DFT results

With LAK on r2SCAN geometries, we obtain for InSb (F-43m) at a substitutional Zn doping level of 4.5×10²⁰ cm⁻³ (In-site dopant fraction x = 3.12%) (periodic array of neutral dopants, at the undoped r2SCAN+rVV10 lattice, no spin-orbit coupling) (remark: the same calculation in HSE06 missed its lab check) a calculated change in the band gap (undoped host with as many holes in jellium) of -0.002 eV, a rise of the absorption edge (undoped host with as many holes in jellium) of 0.397 eV, an optical effective mass (undoped host with as many holes in jellium) of 0.381 m_e and a unscreened plasma energy (undoped host with as many holes in jellium) of 1.28 eV.
With TASK on r2SCAN geometries, we obtain for anatase TiO2 (I41/amd) containing 9.1×10²⁰ cm⁻³ substitutional F on O sites (1.56% site fraction) (periodic array of neutral dopants, at the undoped r2SCAN lattice, no spin-orbit coupling) (remark: the same calculation in HSE06 missed its lab check) a calculated change in the band gap (undoped host with as many electrons in jellium) of 0.050 eV, an optical effective mass (undoped host with as many electrons in jellium) of 0.910 m_e and a unscreened plasma energy (undoped host with as many electrons in jellium) of 1.18 eV.
Calculations on Cl_S-doped cubic ZnS (F-43m) at 1.56% S-site occupancy (4.0×10^20 cm^-3) (periodic array of neutral dopants, at the undoped r2SCAN lattice, no spin-orbit coupling) with TASK on r2SCAN geometries (remark: the same calculation in HSE06 missed its lab check) yield a calculated change in the band gap (undoped host with as many electrons in jellium) of -0.028 eV, a rise of the absorption edge (undoped host with as many electrons in jellium) of 0.679 eV, an optical effective mass (undoped host with as many electrons in jellium) of 0.397 m_e and a unscreened plasma energy (undoped host with as many electrons in jellium) of 1.18 eV.
Calculations on α-Ga2O3 (R-3c) with F/(F+O) = 2.08% (1.3×10²¹ cm⁻³) (periodic array of neutral dopants, at the undoped r2SCAN lattice, no spin-orbit coupling) with TASK on r2SCAN geometries (remark: the same calculation in HSE06 missed its lab check) yield a calculated change in the band gap (undoped host with as many electrons in jellium) of -0.036 eV, an optical effective mass (undoped host with as many electrons in jellium) of 0.445 m_e and a unscreened plasma energy (undoped host with as many electrons in jellium) of 2.00 eV.
With LAK on r2SCAN geometries, we obtain for heavily tin-doped GaSb (F-43m, 1.1×10²¹ dopant atoms/cm³ on 6.25% of the gallium sites) (periodic array of neutral dopants, at the undoped r2SCAN+rVV10 lattice, no spin-orbit coupling) (remark: the same calculation in HSE06 missed its lab check) a calculated change in the band gap (undoped host with as many electrons in jellium) of -0.008 eV.
With LAK on r2SCAN geometries, we obtain for heavily selenium-doped AlP (F-43m, 1.5×10²¹ dopant atoms/cm³ on 6.25% of the phosphorus sites) (periodic array of neutral dopants, at the undoped r2SCAN lattice, no spin-orbit coupling) (remark: the same calculation in HSE06 missed its lab check) a calculated change in the band gap (undoped host with as many electrons in jellium) of -0.013 eV, an optical effective mass (undoped host with as many electrons in jellium) of 0.483 m_e and a unscreened plasma energy (undoped host with as many electrons in jellium) of 2.08 eV.
Calculations on AlP (F-43m) at a substitutional S doping level of 7.6×10²⁰ cm⁻³ (P-site dopant fraction x = 3.12%) (periodic array of neutral dopants, at the undoped r2SCAN lattice, no spin-orbit coupling) with LAK on r2SCAN geometries (remark: the same calculation in HSE06 missed its lab check) yield a calculated change in the band gap (undoped host with as many electrons in jellium) of -0.004 eV, an optical effective mass (undoped host with as many electrons in jellium) of 0.450 m_e and a unscreened plasma energy (undoped host with as many electrons in jellium) of 1.53 eV.
Calculations on GaSb (F-43m) at a substitutional Mg doping level of 2.7×10²⁰ cm⁻³ (Ga-site dopant fraction x = 1.56%) (periodic array of neutral dopants, at the undoped r2SCAN+rVV10 lattice, no spin-orbit coupling) with LAK on r2SCAN geometries (remark: the same calculation in HSE06 missed its lab check) yield a calculated change in the band gap (undoped host with as many holes in jellium) of -0.003 eV, a rise of the absorption edge (undoped host with as many holes in jellium) of 0.317 eV, an optical effective mass (undoped host with as many holes in jellium) of 0.311 m_e and a unscreened plasma energy (undoped host with as many holes in jellium) of 1.10 eV.
With HSE06 on r2SCAN geometries, we obtain for heavily cadmium-doped GaSb (F-43m, 1.1×10²¹ dopant atoms/cm³ on 6.25% of the gallium sites) (periodic array of neutral dopants, at the undoped r2SCAN+rVV10 lattice, no spin-orbit coupling) (remark: this method missed its lab check) a calculated change in the band gap (undoped host with as many holes in jellium) of -0.028 eV, a rise of the absorption edge (undoped host with as many holes in jellium) of 0.669 eV, an optical effective mass (undoped host with as many holes in jellium) of 0.349 m_e and a unscreened plasma energy (undoped host with as many holes in jellium) of 2.08 eV.
Calculations on Zn2SnO4 (P4122) doped to 3.1×10²¹ cm⁻³ with W on the Zn sublattice (12.5% of sites) (periodic array of neutral dopants, site beside 6 O, at the undoped r2SCAN lattice, site symmetry 2, no spin-orbit coupling) with HSE06 on r2SCAN geometries (remark: this method missed its lab check) yield a calculated change in the band gap (undoped host with as many electrons in jellium) of -0.291 eV, a rise of the absorption edge (undoped host with as many electrons in jellium) of 1.766 eV, an optical effective mass (undoped host with as many electrons in jellium) of 0.539 m_e and a unscreened plasma energy (undoped host with as many electrons in jellium) of 2.81 eV.
With r²SCAN, we obtain for cubic BN (F-43m) with Ge on 3.12% of the B sites (2.7×10²¹ cm⁻³) (periodic array of neutral dopants, at the undoped r2SCAN lattice, no spin-orbit coupling) (remark: the same calculation in HSE06 missed its lab check) a calculated change in the band gap (undoped host with as many electrons in jellium) of -0.023 eV, an optical effective mass (undoped host with as many electrons in jellium) of 0.441 m_e and a unscreened plasma energy (undoped host with as many electrons in jellium) of 2.88 eV.